Simulation summary

Q: What does vdW-DF-C09 give for ordered In0.5Ga0.25Al0.25Sb0.375As0.625 (Cm, no. 8)?
A: The ΔH_mix relative to In2GaAlSb4 (R3m) and In2GaAlAs4 (R3m) is 14.12 meV per atom.